Simulation summary

formula  symmetry  system  functional  remark  result  observed
post-aragonite SrCO3  Pmmn  -  PBEsol  doubtful  orientationally averaged effective hole mass (harmonic average) 1.612 m_e  -
KNaTa2O6  Fm-3m  -4.5% biaxial strain in the (001) plane, other dimensions held  r2SCAN  -  elastic strain energy 104.6 meV atom⁻¹; average in-plane normal stress (+ tensile, − compressive) -33.14 GPa  -
L12 TaCo3  -  -0.75% biaxial strain in the (001) plane  r2SCAN  -  mass density 12.84 g/cm³; mean nearest-neighbor separation 2.527 Å; shortest Co nearest-neighbour distance 2.527 Å; longest Co–neighbour distance in the first coordination sphere 2.545 Å; εzz (z normal to the (001) plane) 0.680 %  unstrained TaCo3 (α, Cu3Au type, Pm-3m): density 12.25 g/cm³ (X-ray density, metastable phase, X-ray diffraction)
In4BiSb2Se  I-42m  -  r2SCAN+D4  -  volume 35.5 Å³/atom  -
K2SeO4  I4/mmm  on the lattice of K2TeO4  HISS  -  theoretical Eg^dir 3.086 eV  -
In2Al3As3P2  R3m  +1% biaxial strain in the (0001) plane  r2SCAN  without LO-TO splitting  maximum zone-center phonon frequency (no LO-TO splitting) 447 1/cm  -
NaLi3B2F10  C2/m  +1% biaxial strain in the (001) plane  evGW0@r2SCAN  -  theoretical energy gap 12.59 eV  -
TaTiMoS6  P3m1  -  HSE06+D3(BJ)  -  volume 17.5 Å³/atom  -
In4GaP3As2  R3m  +3% uniaxial strain along [11-20]  PBEsol  -  lowest zone-centre optic mode frequency (negative when imaginary) 32.76 1/cm  -
Cs2PbF6  P-3m1  at 1.5 GPa  PET-MAD-S 1.6 (machine-learned potential)  -  volume 18.8 Å³/atom  -
BaCu2O2  I4_1/amd  -  r2SCAN+D4  without LO-TO splitting  maximum zone-center phonon frequency (no LO-TO splitting) 614 1/cm  -
Mg2TeSe  P-4m2  -  r2SCAN  -  polycrystalline transverse sound velocity 2.096 km/s; θD^el 226.1 K  -